Relaxed structures from a DFT study of COOH adsorbed on Ru(0001) precovered with 5.9 Cl per nm²

They can include metastable forms and reference structures, such as a clean host or a free molecule. Learned potentials proposed many of the starting structures, and made any amorphous part.

A slab (CCl6HO2Ru64), relaxed in rev-vdW-DF2 with the first 32 atoms held:
74
Lattice="10.8425 0 0 -5.4212 9.3898 0 0 0 22.5" pbc="T T F"
Ru 0 1.565 6
Ru 2.711 1.565 6
Ru 5.421 1.565 6
Ru 8.132 1.565 6
Ru -1.355 3.912 6
Ru 1.355 3.912 6
Ru 4.066 3.912 6
Ru 6.777 3.912 6
Ru -2.711 6.26 6
Ru 0 6.26 6
Ru 2.711 6.26 6
Ru 5.421 6.26 6
Ru -4.066 8.607 6
Ru -1.355 8.607 6
Ru 1.355 8.607 6
Ru 4.066 8.607 6
Ru 1.355 0.783 8.138
Ru 4.066 0.783 8.138
Ru 6.777 0.783 8.138
Ru 9.487 0.783 8.138
Ru 0 3.13 8.138
Ru 2.711 3.13 8.138
Ru 5.421 3.13 8.138
Ru 8.132 3.13 8.138
Ru -1.355 5.477 8.138
Ru 1.355 5.477 8.138
Ru 4.066 5.477 8.138
Ru 6.777 5.477 8.138
Ru -2.711 7.825 8.138
Ru 0 7.825 8.138
Ru 2.711 7.825 8.138
Ru 5.421 7.825 8.138
Ru 8.14 1.57 10.249
Ru 0.005 1.571 10.276
Ru 2.709 1.551 10.275
Ru 5.424 1.563 10.267
Ru -1.361 3.905 10.263
Ru 1.348 3.916 10.267
Ru 4.081 3.912 10.277
Ru 6.784 3.906 10.268
Ru -2.706 6.26 10.27
Ru 0.012 6.257 10.264
Ru 2.719 6.253 10.26
Ru 5.423 6.26 10.278
Ru -4.067 8.607 10.279
Ru -1.353 8.603 10.279
Ru 1.36 8.613 10.272
Ru 4.072 8.601 10.267
Ru 4.095 0.802 12.331
Ru 6.803 0.793 12.322
Ru 9.456 0.795 12.316
Ru 0.004 3.13 12.327
Ru 2.675 3.124 12.298
Ru 5.413 3.087 12.333
Ru 6.775 5.448 12.328
Ru -1.32 5.501 12.311
Ru 1.388 5.494 12.319
Ru 4.05 5.484 12.327
Ru -2.719 7.83 12.349
Ru -0.013 7.806 12.314
Ru 2.721 7.807 12.319
Ru 5.427 7.827 12.32
Ru 1.339 0.776 12.35
Ru 8.108 3.175 12.375
Cl 8.191 0.208 14.334
Cl 1.248 2.615 14.325
C 7.701 3.883 14.265
Cl 2.75 5.962 14.325
Cl -0.988 6.869 14.327
Cl -4.221 8.432 14.319
Cl 4.733 1.937 14.383
O 7.067 4.976 14.383
H 8.453 2.433 15.211
O 8.042 3.302 15.412

A slab (CCl6HO2Ru64), relaxed in rev-vdW-DF2 with the first 32 atoms held:
74
Lattice="10.8425 0 0 -5.4212 9.3898 0 0 0 22.5" pbc="T T F"
Ru 0 1.565 6
Ru 2.711 1.565 6
Ru 5.421 1.565 6
Ru 8.132 1.565 6
Ru -1.355 3.912 6
Ru 1.355 3.912 6
Ru 4.066 3.912 6
Ru 6.777 3.912 6
Ru -2.711 6.26 6
Ru 0 6.26 6
Ru 2.711 6.26 6
Ru 5.421 6.26 6
Ru -4.066 8.607 6
Ru -1.355 8.607 6
Ru 1.355 8.607 6
Ru 4.066 8.607 6
Ru 1.355 0.783 8.138
Ru 4.066 0.783 8.138
Ru 6.777 0.783 8.138
Ru 9.487 0.783 8.138
Ru 0 3.13 8.138
Ru 2.711 3.13 8.138
Ru 5.421 3.13 8.138
Ru 8.132 3.13 8.138
Ru -1.355 5.477 8.138
Ru 1.355 5.477 8.138
Ru 4.066 5.477 8.138
Ru 6.777 5.477 8.138
Ru -2.711 7.825 8.138
Ru 0 7.825 8.138
Ru 2.711 7.825 8.138
Ru 5.421 7.825 8.138
Ru 0.001 1.566 10.274
Ru 2.709 1.556 10.268
Ru 5.433 1.562 10.26
Ru 8.133 1.56 10.257
Ru -1.351 3.9 10.262
Ru 1.358 3.915 10.263
Ru 4.067 3.911 10.26
Ru 6.79 3.907 10.265
Ru -2.722 6.262 10.266
Ru 0.022 6.269 10.268
Ru 2.718 6.262 10.28
Ru 5.433 6.257 10.276
Ru -4.064 8.615 10.277
Ru -1.357 8.604 10.269
Ru 1.361 8.609 10.279
Ru 4.067 8.601 10.28
Ru 1.328 0.783 12.338
Ru 4.064 0.802 12.314
Ru 6.79 0.77 12.327
Ru 9.525 0.818 12.334
Ru 2.723 3.122 12.314
Ru 5.409 3.107 12.305
Ru 0.025 3.164 12.334
Ru 1.357 5.449 12.329
Ru 6.786 5.437 12.345
Ru -1.358 5.504 12.287
Ru 4.079 5.493 12.313
Ru -2.701 7.823 12.325
Ru -0.025 7.825 12.323
Ru 5.419 7.787 12.328
Ru 8.112 3.149 12.366
Ru 2.686 7.837 12.368
Cl 4.103 2.318 14.261
C 7.661 3.772 14.264
Cl 4.342 6.74 14.335
Cl -1.424 7.119 14.268
Cl 0.046 0.711 14.399
Cl 0.749 4.321 14.384
O 7.064 4.881 14.399
Cl 1.835 9.17 14.441
H 8.355 2.271 15.176
O 7.937 3.13 15.398

A slab (CCl6HO2Ru64), relaxed in rev-vdW-DF2 with the first 32 atoms held:
74
Lattice="10.8425 0 0 -5.4212 9.3898 0 0 0 22.5" pbc="T T F"
Ru 0 1.565 6
Ru 2.711 1.565 6
Ru 5.421 1.565 6
Ru 8.132 1.565 6
Ru -1.355 3.912 6
Ru 1.355 3.912 6
Ru 4.066 3.912 6
Ru 6.777 3.912 6
Ru -2.711 6.26 6
Ru 0 6.26 6
Ru 2.711 6.26 6
Ru 5.421 6.26 6
Ru -4.066 8.607 6
Ru -1.355 8.607 6
Ru 1.355 8.607 6
Ru 4.066 8.607 6
Ru 1.355 0.783 8.138
Ru 4.066 0.783 8.138
Ru 6.777 0.783 8.138
Ru 9.487 0.783 8.138
Ru 0 3.13 8.138
Ru 2.711 3.13 8.138
Ru 5.421 3.13 8.138
Ru 8.132 3.13 8.138
Ru -1.355 5.477 8.138
Ru 1.355 5.477 8.138
Ru 4.066 5.477 8.138
Ru 6.777 5.477 8.138
Ru -2.711 7.825 8.138
Ru 0 7.825 8.138
Ru 2.711 7.825 8.138
Ru 5.421 7.825 8.138
Ru 8.139 1.57 10.249
Ru 0.005 1.572 10.275
Ru 2.709 1.551 10.275
Ru 5.424 1.563 10.267
Ru -1.361 3.905 10.263
Ru 1.348 3.916 10.267
Ru 4.081 3.912 10.277
Ru 6.784 3.906 10.268
Ru -2.706 6.26 10.27
Ru 0.012 6.257 10.264
Ru 2.719 6.253 10.26
Ru 5.424 6.26 10.278
Ru -4.067 8.607 10.279
Ru -1.353 8.603 10.279
Ru 1.36 8.613 10.272
Ru 4.072 8.601 10.267
Ru 1.339 0.775 12.349
Ru 4.095 0.802 12.331
Ru 6.803 0.794 12.323
Ru 9.456 0.796 12.316
Ru 0.004 3.13 12.327
Ru 2.675 3.124 12.298
Ru 5.413 3.087 12.333
Ru 6.775 5.449 12.328
Ru -1.32 5.501 12.311
Ru 1.387 5.494 12.319
Ru 4.05 5.484 12.326
Ru -2.719 7.83 12.349
Ru -0.013 7.806 12.313
Ru 2.722 7.805 12.319
Ru 5.427 7.827 12.32
Ru 8.107 3.175 12.376
Cl 8.194 0.219 14.337
Cl 1.25 2.629 14.327
C 7.697 3.883 14.265
Cl 2.749 5.982 14.321
Cl -0.992 6.872 14.326
Cl -4.222 8.441 14.318
Cl 4.733 1.935 14.384
O 7.064 4.976 14.383
H 8.446 2.431 15.212
O 8.036 3.302 15.413
